compound, space group, functional, remark, energy of mixing from Mg2C and Be2C in the Fm-3m structure [meV/atom]
Mg₃BeC₂, No. 224, PBEsol, doubtful: the cell and its end members may not have kept one structure, 243.4